Calculations on fcc copper(100) with a hexagonal LaGa2(0001) overlayer, coincidence cell 4 with r2SCAN+rVV10 yield a work per unit area to separate the interface into two free surfaces of 2.78 J/m^2, a smallest cross-interface atomic separation of 2.42 Å and a ΔΦ (LaGa2 relative to Cu) of -0.202 eV.